Computed values

Q: What does ωB97M-V//ωB97X-D3(BJ) give for the pre-reaction complex of the gas-phase insertion TaF₅ + SiF₂ → Ta(SiF₃)F₄ (singlet) (remark: not checked against measurements)?
A: The enthalpy at 298 K relative to the separated reactants is -66.3 kJ/mol.

Task: estimate the PBEsol ΔSCF on r2SCAN+rVV10 geometries result for a surface Al atom (bonded to 3 O, and to C of the adsorbate; 0.2 Å below the adsorbate-free surface's top heavy atom) beside reacted AlMe2Cl (split into C2H6Al (on Al and O) and Cl (on Al)) on clean amorphous Al₂O₃ surface (coverage 0.90 per nm²) (remark: its lab check passed, but had no case like this; one small patch, and a learned potential made the glass; its calibration, in a metal, may not carry over; other products may be lower).
Answer: core-level Al 2p3/2 binding energy (from the vacuum level of the adsorbate-free surface, calibrated to one measured line) 80.12 eV

Task: estimate the PBE0-D3(BJ) result for gaseous InCl2(OEt).
Answer: shortest In-Cl distance (centre to ligand) 2.294 Å, longest In-Cl distance (centre to ligand) 2.312 Å, In-O distance (centre to ligand) 1.961 Å, intrinsic atomic orbital charge on the central In 1.13 e and Bader charge on the central In 1.69 e

Q: What does r2SCAN give for the polar Pca2₁ phase of Hf₀.₅Zr₀.₅O₂ with 6.25 cat.% Ga and compensating vacancies on 1.56% of O sites ((001) film at +1% biaxial strain, one quasi-random Hf15Zr15Ga2O63 cell, single domain, axis 1 the long one and 3 along the polarization as counted from fluorite) (remark: not checked against measurements)?
A: The piezoelectric constant e33 is -1.47 C/m², the piezoelectric constant e31 is -2.47 C/m², the piezoelectric constant e32 is -1.67 C/m², the piezoelectric constant e15 is -0.46 C/m² and the piezoelectric constant e24 is 0.78 C/m².

Task: estimate the HSE06 ΔSCF on r2SCAN+rVV10 geometries result for an O atom (in CH4O2S, which has no bond to the surface; bonded to S) of reacted MeSO3H (split into CH4O2S (with no bond to the surface) and O (on Si)) on OH/H-terminated Si(100)-(2×1) (one of each per dimer, all OH on the same side of the dimer row) (coverage 0.85 per nm²) (remark: not checked against measurements; other products may be lower).
Answer: core-level O 1s binding-energy shift (relative to O bonded to S in gaseous MeSO3H) -3.16 eV

Task: estimate the r2SCAN result for a Zr-on-In substitution in bixbyite indium oxide (charge +1, on the In site with 6 O at 2.13 to 2.23 Å) (remark: such values missed their lab check).
Answer: initial-state O 1s binding-energy shift from the perfect crystal (mean over 2 atoms 2.1 Å from the defect's centre, the lower in value of 2 sorts there) 0.44 eV, initial-state O 1s binding-energy shift from the perfect crystal (mean over 2 atoms 2.1 Å from the defect's centre, the higher in value of 2 sorts there) 0.53 eV, initial-state O 1s binding-energy shift from the perfect crystal (mean over 2 atoms 2.2 Å from the defect's centre) 0.39 eV and initial-state O 1s binding-energy shift from the perfect crystal (mean over 2 atoms 3.8 Å from the defect's centre) 0.37 eV

Task: estimate the scalar-relativistic Hartree-Fock result for an isolated neutral Lu–Hf atom pair (lowest electronic state found, relative to the separate atoms) (remark: not checked against measurements).
Answer: interaction energy (0.9 Å apart) 431.5 eV and interaction energy (1 Å apart) 259.6 eV

Q: What does optB88-vdW//rev-vdW-DF2 give for CHCHCHCHC on Al/Rh-terminated RhAl(110) (remark: the same calculation in rev-vdW-DF2 missed its lab check)?
A: The formation energy (against CH4(g) and H2(g)) is 6.42 eV.

Task: estimate the r2SCAN+rVV10 result for initially bare CoSi2(111), ending in a Si-Co-Si trilayer, after adsorbing 16.4 H per nm² (1.10 nm² cell).
Answer: work function 4.65 eV and change in work function from the unmodified surface -0.68 eV

Q: What does RPBE give for diffusion of the Ni vacancy in bulk MnP-type NiSi (remark: not checked against measurements)?
A: The migration barrier is 1.83 eV.

Task: estimate the scalar-relativistic r2SCAN result for an isolated pair of neutral Sb and Tl atoms (lowest electronic state found, the interaction energy over the bare nuclei's repulsion) (remark: not checked against measurements).
Answer: screening function (0.9 Å apart) 0.00848, screening function (1 Å apart) 0.00599 and screening function (1.1 Å apart) 0.00420

Q: What does r2SCAN-D4//PBE0-D3(BJ) give for the gas-phase reaction Ru(EtCp)Et(CO)2 + H2 → Ru(EtCp)H(CO)2 + C2H6 (remark: not checked against measurements)?
A: The reaction enthalpy at 298 K is -78.4 kJ/mol.